1. Cs2AuCl [R-3m]: DFT-r2SCAN (remark: doubtful) hole conductivity effective mass (directional harmonic mean) 3.150 m0
2. PbGeSnSSe2 [Amm2]: HLE17 hole conductivity effective mass (directional harmonic mean) 0.200 m0
3. HgZrF6 [R-3]: DFT-r2SCAN (remark: doubtful: it relaxed to a cell whose proportions differ from the given one's by over 8%) hole conductivity effective mass (directional harmonic mean) 1.734 m0, arithmetic mean of the Voigt and Reuss shear moduli 9.05 GPa, Hill Young's modulus E_H 20.82 GPa, C11 17.95 GPa, C12 -2.10 GPa
4. GdRhH6 [R-3m]: PBEsol+U+SOC hole conductivity effective mass (directional harmonic mean) 0.205 m0, maximum atom-resolved spin moment 6.824 μB, largest single-atom μ_orb (magnitude) 0.006 μB
5. Rb2AuF [Cmcm]: DFT-r2SCAN hole conductivity effective mass (directional harmonic mean) 0.618 m0
6. Na3WO3F3 [R3]: DFT-r2SCAN (remark: doubtful) hole conductivity effective mass (directional harmonic mean) 9.098 m0
7. GaAl2As3 [C2221]: mTASK hole conductivity effective mass (directional harmonic mean) 0.259 m0
8. Ag2HgSiTe2Se2 [Pc]: TASK hole conductivity effective mass (directional harmonic mean) 0.374 m0
9. MgLi2SnS4 [I-42m]: DFT-r2SCAN (remark: doubtful) hole conductivity effective mass (directional harmonic mean) 0.796 m0
10. Ca4As2HBr [R-3m]: LDA (VWN) hole conductivity effective mass (directional harmonic mean) 0.690 m0
11. MgGaScSe2Te2 [C2]: LMBJ hole conductivity effective mass (directional harmonic mean) 0.943 m0
12. SnSi4O9 [C2]: DFT-PBEsol hole conductivity effective mass (directional harmonic mean) 2.830 m0, arithmetic mean of the Voigt and Reuss shear moduli 65.24 GPa, Hill Young's modulus E_H 166.8 GPa, Poisson's ratio (Voigt–Reuss–Hill average) 0.278, isotropic aggregate V_P 7.284 km s⁻¹
13. ordered YIn1.5Ga1.5N4 [P3m1]: DFT-PBEsol hole conductivity effective mass (directional harmonic mean) 0.385 m0, arithmetic mean of the Voigt and Reuss shear moduli 41.35 GPa, Hill Young's modulus E_H 112.8 GPa, C11 213.4 GPa, C12 95.65 GPa
14. Sn2PbGe3Te6 [P1]: WC hole conductivity effective mass (directional harmonic mean) 0.370 m0
15. ordered In0.8Al0.2P0.8Sb0.2 [R3m]: MGGAC hole conductivity effective mass (directional harmonic mean) 0.317 m0
16. PbBi2O4 [R-3m]: DFT (LDA) hole conductivity effective mass (directional harmonic mean) 1.857 m0
17. LaScAg2F8 [I4/mmm]: DFT-PBEsol (remark: doubtful) hole conductivity effective mass (directional harmonic mean) 8.169 m0
18. Cs3AgAuI [I4/mmm]: DFT-r2SCAN hole conductivity effective mass (directional harmonic mean) 0.341 m0, largest normal-mode wavenumber at the simulation cell's Brillouin-zone center 75.37 cm^-1, formation energy referenced to the P4/mmm phases of Cs3Au2I and Cs3Ag2I 3.125 meV/atom
19. Au2HgGeS2Se2 [C2]: DFT-HSE06 (remark: doubtful) hole conductivity effective mass (directional harmonic mean) 1.281 m0
20. ordered PbSe0.8Te0.2 [R3m]: DFT-PBEsol hole conductivity effective mass (directional harmonic mean) 0.655 m0, C11 54.79 GPa, C12 50.86 GPa, C13 5.11 GPa, C33 18.88 GPa
21. Cs2LiRhCl6 [P-3m1]: DFT-r2SCAN (remark: doubtful) hole conductivity effective mass (directional harmonic mean) 3.316 m0
22. CdHg5S4Se2 [P1]: r2SCAN+D3(BJ) hole conductivity effective mass (directional harmonic mean) 0.806 m0, arithmetic mean of the Voigt and Reuss shear moduli 15.17 GPa, Hill Young's modulus E_H 38.62 GPa, largest normal-mode wavenumber at the simulation cell's Brillouin-zone center 351.2 cm^-1, Poisson's ratio (Voigt–Reuss–Hill average) 0.273, isotropic aggregate V_P 2.474 km s⁻¹
23. CdY2O4 [Cmcm]: DFT-r2SCAN (remark: doubtful) hole conductivity effective mass (directional harmonic mean) 1.012 m0
24. Mg2Ta2O7 [C2/m]: DFT-r2SCAN hole conductivity effective mass (directional harmonic mean) 1.590 m0
25. CaS2 [I4/mcm]: DFT-r2SCAN hole conductivity effective mass (directional harmonic mean) 0.463 m0
26. CaMnBrCl5 [P1]: r2SCAN+rVV10 hole conductivity effective mass (directional harmonic mean) 2.255 m0, largest normal-mode wavenumber at the simulation cell's Brillouin-zone center 347.9 cm^-1, maximum atom-resolved spin moment 3.034 μB, formation energy referenced to the C2 phases of CaMnCl6 and CaMnBr6 -1.455 meV/atom
27. ordered Mg0.5Zn0.5SiSb2 [I-4]: DFT-r2SCAN hole conductivity effective mass (directional harmonic mean) 0.150 m0
28. SrGa2P2 [P63/mmc]: DFT-r2SCAN hole conductivity effective mass (directional harmonic mean) 0.154 m0, arithmetic mean of the Voigt and Reuss shear moduli 50.35 GPa, Hill Young's modulus E_H 121.1 GPa, C11 135.3 GPa, C12 37.30 GPa
29. GeBi4STe6 [P-3m1]: DFT (LDA) hole conductivity effective mass (directional harmonic mean) 0.182 m0
30. K2MgGeO4 [I-4]: vdW-DF-C09 hole conductivity effective mass (directional harmonic mean) 3.817 m0
31. BSeF [P3m1]: HSE06+D3(BJ) (remark: doubtful) hole conductivity effective mass (directional harmonic mean) 0.327 m0
32. CaSnP2 [I-42d]: DFT-PBEsol hole conductivity effective mass (directional harmonic mean) 0.384 m0